Within r2SCAN+rVV10, CoNiCuAl (P4mm) is found to have a net magnetic moment μ of 0.48 Bohr magnetons per atom.